DFT results

## CdPbSeTe in Cm
DFT-PBE results
V/N: 29.3 Å³ per atom